According to PBE, InGa3PAs2Sb [Pmm2] (remark: doubtful: it includes the strain energy of another functional's geometry) has a ΔH_mix relative to In4PAs2Sb (Pmm2) and Ga4PAs2Sb (Pmm2) of -0.211 meV atom⁻¹.